Compound & Case & Functional & Remark & Result \\
\hline
reaction MoO2(acac)2* → MoO2(acac)* + acac* on Mo(321) precovered with 5.4 CH3 per nm² & 1.67 nm² cell, acac: acetylacetonate & harmonic transition-state theory on r²SCAN+rVV10//rev-vdW-DF2 & the same calculation in rev-vdW-DF2 missed its lab check on clean surfaces' barriers; the barrier may be far too high, as the path may not begin at the reactant's lowest pose; the layer rearranges into a higher form than its reference, and a lower one may exist; the search may have missed a lower arrangement of the layer; DFT didn't follow the whole path; may be too fast, as any rise to the separated fragments isn't counted & log10 of the reactive sticking coefficient at 300 °C, neglecting site blocking by the layer 0.0 \\
the reaction Ir(hfac)(CO)2* → Ir(CO)2* + hfac* on Ir(211) precovered with 7.7 NH per nm² & 1.82 nm² cell, hfac: hexafluoroacetylacetonate & harmonic transition-state theory on optB88-vdW//rev-vdW-DF2 & the same calculation in rev-vdW-DF2 missed its lab check on clean surfaces' barriers; the barrier may be far too high, as the path may not begin at the reactant's lowest pose; DFT didn't follow the whole path; may be too fast, as any rise to the separated fragments isn't counted & log10 of the reactive sticking coefficient at 300 °C, neglecting site blocking by the layer 0.0 \\
reaction Ru(Me-amd)2(CO)2* → Ru(Me-amd)2(CO)* + CO* on Ru(10-15) precovered with 5.9 CH3 per nm² & 1.69 nm² cell, Me-amd: N,N'-dimethylacetamidinate & harmonic transition-state theory on optB88-vdW//rev-vdW-DF2 & the same calculation in rev-vdW-DF2 missed its lab check on clean surfaces' barriers; the saddle has no imaginary mode on a rigid slab; the layer rearranges into a higher form than its reference, and a lower one may exist; the search may have missed a lower arrangement of the layer; may be too fast, as any rise to the separated fragments isn't counted & log10 of the reactive sticking coefficient at 300 °C, neglecting site blocking by the layer -0.5 \\
the reaction SiHCl3* → SiCl3* + H* on Si-terminated C54-TiSi2(111) precovered with 4.4 CH3CH(CH3)O per nm² & 1.36 nm² cell & harmonic transition-state theory on rev-vdW-DF2 & this method missed its lab check on clean surfaces' barriers; the layer has a lower arrangement that the search missed; the barrier may be too high, as the path starts above the reactants' lowest state; the surface itself rearranges; counts from the reactant's rearranged layer; the top may be too high, as its layer is in a higher form than the reactant's; the search may have missed a lower arrangement of the layer; the barrier may be too low, as DFT didn't follow the whole path; may be too fast, as any rise to the separated fragments isn't counted & log10 of the reactive sticking coefficient at 300 °C, neglecting site blocking by the layer -14.9 \\
reaction Rh(CH2CHCHCH2)(Cp)* → Rh(CH2CHCHCH2)* + (Cp)* on Rh(111) precovered with 5.7 NH per nm² & in-plane cell area 1.57 nm² & harmonic transition-state theory on RPBE//rev-vdW-DF2 & may be too fast, as any rise to the separated fragments isn't counted & log10 of the reactive sticking coefficient at 300 °C, neglecting site blocking by the layer -19.7 \\
transfer of one chlorine atom from Al(CH3)2Cl* to the surface, leaving Al(CH3)2*, on Al/Ir-terminated IrAl(110) with Ir preadsorbed at an areal density of 15.6 nm⁻² & in-plane cell area 1.02 nm² & harmonic transition-state theory on rev-vdW-DF2 & this method missed its lab check on clean surfaces' barriers; the barrier may be far too high, as the path may not begin at the reactant's lowest pose; may be too fast, as any rise to the separated fragments isn't counted & reactive sticking coefficient at 300 °C (log10) 0.0 \\
bond scission in Co(CO)3(NO)* to give Co(CO)3* and NO* on Si-terminated CoSi2(111) with a pre-existing Cl adlayer of 8.1 atoms per nm² & in-plane cell area 1.12 nm² & harmonic transition-state theory on RPBE//rev-vdW-DF2 & the surface itself rearranges; only an estimate, as no saddle converged; may be too fast, as any rise to the separated fragments isn't counted & log10 of the reactive sticking coefficient at 300 °C, neglecting site blocking by the layer -29.5 \\
reaction SiH3N(CH3)2* → N(CH3)2* + SiH3* on Si-terminated tetragonal MoSi2(112) precovered with 16.9 Si per nm² & in-plane cell area 1.24 nm² & harmonic transition-state theory on optB88-vdW//rev-vdW-DF2 & the same calculation in rev-vdW-DF2 missed its lab check on clean surfaces' barriers; the layer has a lower arrangement that the search missed; the surface itself rearranges; the layer rearranges into a lower form than its reference; may be too fast, as any rise to the separated fragments isn't counted & reactive sticking coefficient at 300 °C (log10) 0.0 \\
TaF5* → TaF4* + F* over Al-terminated Al3Ta(110) in the presence of 5.0 C2H5 per nm² & in-plane cell area 1.4 nm² & harmonic transition-state theory on RPBE//rev-vdW-DF2 & the layer rearranges into a higher form than its reference, and a lower one may exist; may be too fast, as any rise to the separated fragments isn't counted & log10 of the reactive sticking coefficient at 300 °C, neglecting site blocking by the layer -18.5 \\
the reaction Al(CH3)2Cl* → Al(CH3)2* + Cl* on Al/Sc-terminated Al3Sc(111) precovered with 10.3 Sc per nm² & 1.16 nm² cell & harmonic transition-state theory on r²SCAN+rVV10//rev-vdW-DF2 & the same calculation in rev-vdW-DF2 missed its lab check on clean surfaces' barriers; may include the slab's own magnetism; no saddle was found on the path; may be too fast, as any rise to the separated fragments isn't counted & reactive sticking coefficient at 300 °C (log10) 0.0 \\
reaction Cu(Me-amd)* → Cu* + Me-amd* on Al-terminated θ-CuAl2(001) precovered with 16.4 H per nm² & 1.46 nm² cell, Me-amd: N,N'-dimethylacetamidinate & harmonic transition-state theory on RPBE//rev-vdW-DF2 & the saddle has no imaginary mode on a rigid slab; the surface itself rearranges; the layer rearranges into a higher form than its reference, and a lower one may exist; the search may have missed a lower arrangement of the layer; may include a further rebuilding of the surface; may be too fast, as any rise to the separated fragments isn't counted & log10 of the reactive sticking coefficient at 300 °C, neglecting site blocking by the layer 0.0 \\
CH3CHCH2(ads) → CH2CHCH2(ads) + H(ads) on Si-terminated IrSi(011), axes b < a < c, at an Cl precoverage of 5.1 nm⁻² & in-plane cell area 1.57 nm² & harmonic transition-state theory on r²SCAN+rVV10//rev-vdW-DF2 & the same calculation in rev-vdW-DF2 missed its lab check on clean surfaces' barriers; the layer rearranges into a higher form than its reference, and a lower one may exist; any barrier to entering the layer is left out & log10 of the reactive sticking coefficient at 300 °C, neglecting site blocking by the layer -2.4 \\
SiH4(a) → SiH3(a) + H(a) on Si-terminated t-WSi2(112) predosed to a coverage of 18.5 W atoms/nm² & in-plane cell area 1.24 nm² & harmonic transition-state theory on r²SCAN+rVV10//rev-vdW-DF2 & the same calculation in rev-vdW-DF2 missed its lab check on clean surfaces' barriers; the surface itself rearranges; the layer rearranges into a higher form than its reference, and a lower one may exist; the layer is metastable; only an estimate, as no saddle converged & reactive sticking coefficient at 300 °C (log10) 0.0 \\